DFT results

tetragonal Mn₂Pd₉Bi in #123
functional: r2SCAN + SOC
magnetic anisotropy constant: -0.039 MJ/m³
magnetic anisotropy energy: -0.023 meV per magnetic atom

orthorhombic Fe₃NiPt₄ in #51
functional: r2SCAN + SOC
magnetic anisotropy constant: 1.12 MJ/m³
magnetic anisotropy energy: 0.19 meV per magnetic atom
magnetic anisotropy field: 2.2 T
magnetic hardness parameter: 0.93
bound on the energy product: 322 kJ/m³

FeZn2Al in I4/mmm
functional: r2SCAN + SOC
magnetic anisotropy constant: 0.27 MJ/m³
magnetic anisotropy energy: 0.089 meV per magnetic atom

TiVO3 in R-3
functional: r2SCAN + SOC
magnetic anisotropy constant: 0.027 MJ/m³
magnetic anisotropy energy: 0.0089 meV per magnetic atom

tetragonal Mn₂Co₄Ga₂C in #139
functional: r2SCAN + SOC
magnetic anisotropy constant: -0.056 MJ/m³
magnetic anisotropy energy: -0.0059 meV per magnetic atom

Hf3Fe2Zn in P4/mmm
functional: r2SCAN + SOC
magnetic anisotropy constant: -1.09 MJ/m³
magnetic anisotropy energy: -0.34 meV per magnetic atom

hexagonal Zr₃Co₂CuAl₃ in #189
functional: r2SCAN + SOC
magnetic anisotropy constant: -0.48 MJ/m³
magnetic anisotropy energy: -0.22 meV per magnetic atom

orthorhombic HfNi₅ in #65
functional: r2SCAN + SOC
magnetic anisotropy constant: 0.074 MJ/m³
magnetic anisotropy energy: 0.0083 meV per magnetic atom

monoclinic FePd₂Pt in #11
functional: r2SCAN + SOC
magnetic anisotropy constant: 0.43 MJ/m³
magnetic anisotropy energy: 0.15 meV per magnetic atom
magnetic anisotropy field: 1.2 T
magnetic hardness parameter: 0.82
bound on the energy product: 157 kJ/m³

VFe14Ga in Cmmm
functional: r2SCAN + SOC
magnetic anisotropy constant: 0.48 MJ/m³
magnetic anisotropy energy: 0.038 meV per magnetic atom
magnetic anisotropy field: 0.59 T
magnetic hardness parameter: 0.38
bound on the energy product: 690 kJ/m³

tetragonal NiRu₂Ir₉ in #123
functional: r2SCAN + SOC
magnetic anisotropy constant: 0.61 MJ/m³
magnetic anisotropy energy: 0.63 meV per magnetic atom
spin magnetisation: 0.06 T

tetragonal Cr₂FeRh₉ in #123
functional: r2SCAN + SOC
magnetic anisotropy constant: -0.52 MJ/m³
magnetic anisotropy energy: -0.18 meV per magnetic atom

tetragonal FeNi₂Ir in #119
functional: r2SCAN + SOC
magnetic anisotropy constant: -0.17 MJ/m³
magnetic anisotropy energy: -0.020 meV per magnetic atom

rhombohedral Fe₂Co₄AlSi in #166
functional: r2SCAN + SOC
magnetic anisotropy constant: 0.018 MJ/m³
magnetic anisotropy energy: 0.0017 meV per magnetic atom

tetragonal LaVNiP₂ in #119
functional: r2SCAN + SOC
magnetic anisotropy constant: 0.40 MJ/m³
magnetic anisotropy energy: 0.22 meV per magnetic atom
magnetic anisotropy field: 3.8 T
magnetic hardness parameter: 2.67
bound on the energy product: 14 kJ/m³

monoclinic Ti₂VZn₂ in #12
functional: r2SCAN + SOC
magnetic anisotropy constant: 0.013 MJ/m³
magnetic anisotropy energy: 0.0060 meV per magnetic atom